## HBr/GaN(10-10) (6.1 molecules nm⁻² adsorbed on the clean surface), removal of one surface atom as GaBr3(g), cell area 0.99 nm²
rev-vdW-DF2//r²SCAN+rVV10 results
remark: not checked against measurements; an upper bound
ΔE_removal at the most favorable site found, with any ligands drawn from the surface: 4.37 eV

## W(110), with half a layer of O in threefold hollows (2×1), after adsorbing 7.1 F per nm², removal of one surface atom as WO2F2(g), 1.13 nm² cell
RPBE//r²SCAN+rVV10 results
remark: not checked against measurements; a rebuilt layer, which a real surface needn't reach; an upper bound
ΔE_removal at the most favorable site found, with any ligands drawn from the surface: 2.78 eV

## initially bare ZrN(100), after adsorbing 4.8 I per nm², removal of one surface atom as ZrI(g), 0.84 nm² cell
RPBE//r²SCAN+rVV10 results
remark: not checked against measurements; an upper bound
ΔE_removal at the most favorable site found, with any ligands drawn from the surface: 7.01 eV

## Ge(100)-(2×1) with mixed OH/H termination (one OH and one H on every dimer, all OH on a common side of the row) in which 1.6 OH/nm² have been swapped for Cl, removal of one surface atom as GeCl(g), cell area 1.28 nm²
HSE06//r²SCAN+rVV10 results
remark: not checked against measurements; an upper bound
ΔE_removal at the most favorable site found, with any ligands drawn from the surface: 4.56 eV

## fluorinated monoclinic HfO2(001), with 7.6 bridging F per nm², after adsorbing 3.8 HF per nm², removal of one surface atom as H2O(g), 1.05 nm² cell
r²SCAN+rVV10 results
remark: not checked against measurements; an upper bound; the starting surface has a lower form
ΔE_removal at the most favorable site found, with any ligands drawn from the surface: 2.02 eV

## O adsorbed on clean Ir(111), coverage 3.9 nm⁻², removal of one surface atom as IrO3(g), cell area 0.76 nm²
r²SCAN+rVV10 results
remark: not checked against measurements; an upper bound
ΔE_removal at the most favorable site found, with any ligands drawn from the surface: 7.36 eV

## Si(100) slab with N surface coverage of 13.5 atoms per square nanometre, built from the bare p(2×2) surface with buckled dimers, removal of one surface atom as Si(g), cell area 1.18 nm²
HSE06//r²SCAN+rVV10 results
remark: not checked against measurements; a rebuilt layer, which a real surface needn't reach; an upper bound
ΔE_removal at the most favorable site found, with any ligands drawn from the surface: 5.22 eV

## surface obtained from bare a-InGaZnO4 by exchanging 3.4 O per nm² for 2 F apiece, removal of one surface atom as GaF3(g), cell area 1.16 nm²
rev-vdW-DF2//r²SCAN+rVV10 results
remark: not checked against measurements; a rebuilt layer, which a real surface needn't reach; an upper bound; one patch of a glass that a learned potential made
ΔE_removal at the most favorable site found, with any ligands drawn from the surface: 5.33 eV

## HCl-adsorbed rutile GeO2(110) (surface density 3.7 HCl nm⁻², no preadsorbed species), removal of one surface atom as H2O(g), cell area 1.07 nm²
HSE06//r²SCAN+rVV10 results
remark: not checked against measurements; an upper bound; sensitive to the slab's thickness
ΔE_removal at the most favorable site found, with any ligands drawn from the surface: 3.03 eV

## 4H-SiC(000-1):H (1 ML H on the top C layer) after substitution of 12.2 H nm⁻² by Cl, removal of one surface atom as CCl4(g), cell area 0.98 nm²
HSE06//r²SCAN+rVV10 results
remark: not checked against measurements; a rebuilt layer, which a real surface needn't reach; an upper bound; on the hexagonally stacked one of this polytype's two terraces
ΔE_removal at the most favorable site found, with any ligands drawn from the surface: 9.26 eV

## restructured, hydroxylated tetragonal-phase SrTiO3(001) slab, SrO-terminated, with OH bridging pairs of Sr and lattice OH, with 5.0 HCl per square nanometre adsorbed, removal of one surface atom as H2O(g), cell area 1.21 nm²
rev-vdW-DF2//r²SCAN+rVV10 results
remark: not checked against measurements; a rebuilt layer, which a real surface needn't reach; an upper bound
ΔE_removal at the most favorable site found, with any ligands drawn from the surface: 0.73 eV

## hydroxylated β-Ga2O3(010), with 5.8 terminal OH and 5.8 bridging OH per nm², after adsorbing 5.8 HF per nm², removal of one surface atom as H2O(g), 1.37 nm² cell
rev-vdW-DF2//r²SCAN+rVV10 results
remark: not checked against measurements; an upper bound; the starting surface has a lower form
ΔE_removal at the most favorable site found, with any ligands drawn from the surface: 0.89 eV